Calculated properties

We ran RPBE//r2SCAN+rVV10 on the reaction GeH3SiH3(g) + H* → SiH3* + GeH4(g) (exchange with a surface group; the molecule's Si atom gives one of its own H atoms to the leaving group, and takes the surface's) at a surface Si atom on H:Si(111) surface (1.15 nm² cell) (remark: not checked against measurements) and found that its energy barrier relative to the adsorbed reactants is 1.92 eV, its transition state energy ETS referenced to the non-interacting reactants is 2.04 eV, its E(TS) − E(adsorbed products) is 1.88 eV and its maximum rise in energy from any state to a later one on the full reaction and desorption profile is 2.04 eV.

When As-doped Si3Ge (P-4m2, 1.04% of Si sites substituted, 3.8×10²⁰ cm⁻³) (ordered alloy, periodic array of neutral dopants, site beside 2 Si and 2 Ge, at the undoped r2SCAN lattice, site symmetry mm2, no spin-orbit coupling) is calculated with r2SCAN (remark: not checked against measurements; another form is close in energy, and other methods may prefer it; the sampled k-points may miss some valleys), the EF − EC (undoped host with the same number of electrons in jellium) is 0.298 eV.

When Al(C2H5)2(MeCp) adsorbed on Al-terminated D023-ZrAl3(110) is calculated with rev-vdW-DF2 (remark: some starts fell apart, so it may be short-lived), the shortest bond from adsorbate Al to surface Al is 2.82 Å, the d(C_ads–Al_surf), shortest is 2.37 Å, the length of the longest Al-C bond within the adsorbed species is 2.18 Å and the largest C-C bond length inside the adsorbate is 1.54 Å.

When In-site-doped InAs (F-43m) with 2.8×10²⁰ Ca atoms per cm³ (1.56% of that sublattice) (periodic array of neutral dopants, at the undoped r2SCAN+rVV10 lattice, no spin-orbit coupling) is calculated with TASK on r2SCAN geometries (remark: the same calculation in HSE06 missed its lab check), the theoretical band-gap change ΔEg for jellium hole doping of the pure host to the same carrier concentration is 0.006 eV, the optical gap widening in a charged cell of the undoped host with as many holes and a uniform negative background is 0.251 eV, the Drude effective mass of the pure host with as many valence-band holes on a homogeneous negative background is 0.452 m_e and the unscreened plasma energy of the undoped host at the same hole concentration with a jellium background is 0.920 eV.

When an O atom (bonded to 4 Zn; 3.94 Å from the defect) at an O vacancy (charge +2; the missing O was bonded to 4 Zn; nearest metals Zn at 2.2 Å, Zn at 2.4 Å, Zn at 2.5 Å, Zn at 2.8 Å and Zn at 3.5 Å) in amorphous indium-zinc oxide (1:3 In:Zn) is calculated with HSE06 on r2SCAN geometries (remark: such values missed their lab check; a learned potential made the glass), the C_Q(¹⁷O) is -1.89 MHz.

We ran r2SCAN on HSE06 geometries on Ag on Mg's site in MgO (Fm-3m) (charge +1, spin 1, about Oh symmetry, nucleus: Mg with 6 O at 2.08 to 2.13 Å, 3.01 Å from the atom with the most spin, mean of 12 alike) (remark: the sign means little, as η is near 1) and found that its ²⁵Mg NQCC is -1.41 MHz.

When the band of the Si-O stretch of OH bonded to Si (mixed with the motion of the slab's own bonds; the lower in wavenumber of 2 such; one mode per cell) at the reacting site before the step O-HfCl3* + H2O → O-HfCl2(OH)* + HCl (earlier: HfCl4 binds at O-H and loses Cl as HCl) on hydroxylated α-cristobalite SiO2(101) (single silanols, 4.9 OH/nm²) (1.6 nm² cell) is calculated with rev-vdW-DF2 (remark: such values missed their lab check in r2SCAN+rVV10), the ν̃_harm is 903 cm^-1.

When a Na dopant on a Ta site in Ta5N6 (P63/mcm, hexagonal) (the lowest of the inequivalent sites) is calculated with PBEsol on r2SCAN geometries (remark: not checked against measurements), the dissolution energy of Na with elemental bulk Na and Ta as reference states is 0.67 eV.

We ran r2SCAN on H_i in a-In-Ga-Zn-O (In:Ga:Zn = 10:1:1) (177-atom sample no. 1, Fermi level at the conduction band minimum, against ½H2) (remark: a learned potential made the glass; the activation energy is too high, to judge by measurements) and found that its combined formation (lowest) and long-range migration energy, E_f + Eb, in the +1 charge state is -0.35 eV.

When an ordered monolayer of the carboxylic acid C7H5F9O2 (R-COOH → RCOO* + H*, R = 1H,1H,2H,2H-perfluorohexyl, H* on a surface anion) on bare rutile TiO2(110) is calculated with BEEF-vdW on rev-vdW-DF2 geometries (remark: this kind of calculation missed its lab check; sensitive to the slab's thickness; at one density or more, protons moved, so the layer isn't quite the equation's product), the optimal packing density among 2.09, 2.61 and 3.49 (lowest energy per molecule) is 2.09 molecules/nm².

We ran LC-ωPBE-D3(BJ)/SMD//B3LYP-D4 on the breaking of the Al-N bond in a cluster model of AlN, AlCl2(H2O)-NHAl(OH)2(H2O), on reaction with H3PO4 in the aqueous phase (3 further explicit waters, etchant at 1 mol/L, a path on which the metal first binds the new group) (remark: this method missed its lab check; the metal has fewer neighbors than in many solids, so may react far more easily than its film; the metal may hold too few waters; ωB97M-V's barriers on metals are below measured ones; forms with a further bridge, which can be much lower, were left out) and found that its overall free-energy barrier ΔG‡ (25 °C, largest climb from the reactants or any earlier minimum) is 59.9 kJ mol⁻¹ and its log10 of the reaction rate per bond in 1/s from the Eyring equation at 25 °C with 1 M etchant is 2.3.

We ran rev-vdW-DF2//r2SCAN+rVV10 on the etch step *In + *OH + HF(g) → *In-F + H2O(g) (HF turning OH into H2O) on bixbyite In2O3(111) hydroxylated with 3.4 bridging OH nm⁻² (1.78 nm² cell) (remark: not checked against measurements; a higher saddle may lie on the way; includes a rearrangement after desorption; no saddle was found; the barrier from the intact adsorbed state is unknown) and found that its largest forward energy span between any two states of the reaction profile, including desorption is 0.77 eV.

When an O atom (neighbours Zn at 2.02 Å (which has 5 O), Zn at 2.03 Å (5 O), In at 2.11 Å (5 O), In at 2.26 Å (6 O)) in a-In–Ga–Zn–O with cation ratio In:Ga:Zn = 4:1:1 (defect-free, quenched sample 7, 1 eV broadening, energy scale calibrated to ZnO's measured peak) is calculated with r2SCAN with half a core hole (remark: not checked against measurements; a learned potential made the glass), the O K-edge absorption cross section at the 1st of 4 peaks is 1.04 Mb, the σ_peak (O K-edge, 2nd of 4 peaks) is 0.88 Mb, the O K-edge NEXAFS cross section at the 3rd of 4 maxima is 0.93 Mb and the maximum cross-section of the 4th of 4 peaks in the O K-edge absorption spectrum is 0.38 Mb.

When SiF4(g) + Si(CH3)3(N(CH3)2)(g) → SiF3N(CH3)2(g) + SiF(CH3)3(g) is calculated with transition-state theory with Eckart tunneling on PW6B95-D3(BJ)//ωB97X-D3(BJ) (remark: not checked against measurements), the log10 k_HPL at 100 °C (k in cm³/molecule/s) is -24.4, the log10 k_HPL at 200 °C (k in cm³/molecule/s) is -22.7, the log10 k_HPL at 300 °C (k in cm³/molecule/s) is -21.5 and the log10 k_HPL at 400 °C (k in cm³/molecule/s) is -20.6.

We ran LAK on r2SCAN geometries on an O atom (bonded to 3 Ga; 3.88 Å from the defect) at an O vacancy holding two H (charge +2; as one H on metal and a hydroxyl; the missing O was bonded to 2 Ga and 1 Zn; nearest metals Ga at 1.8 Å, Ga at 1.9 Å, Zn at 2.6 Å, Ga at 2.9 Å and Ga at 3.7 Å) in a-In–Ga–Zn–O with cation ratio In:Ga:Zn = 1:4:1 (remark: such values missed their lab check; a learned potential made the glass) and found that its C_Q(¹⁷O) is 5.74 MHz.

When an O atom (bonded to 2 In, 1 Ga and 1 Zn; 3.51 Å from the defect) at interstitial H (charge +1; as a hydroxyl; nearest metals Zn at 2.5 Å, In at 2.7 Å, Zn at 2.7 Å, In at 2.8 Å and In at 3.5 Å) in a-In–Ga–Zn–O with cation ratio In:Ga:Zn = 2:1:2 is calculated with r2SCAN (remark: such values missed their lab check; a learned potential made the glass; includes a lasting rearrangement of the glass), the C_Q(¹⁷O) is -3.01 MHz and the electric-field-gradient (EFG) asymmetry η is 0.87.